First-principles data

(Mg, Ti)-codoped w-AlN with Mg on 8.33% and Ti on 8.33% of cation sites, (0001) film, ε_xx = ε_yy = +1%, single SQS cell (Al40Mg4Ti4N48), single ferroelectric domain by PBEsol (remark: not checked against measurements) -> elastic constant C11 328 GPa, elastic constant C12 127 GPa, elastic constant C13 113 GPa, elastic constant C33 255 GPa, elastic constant C44 107 GPa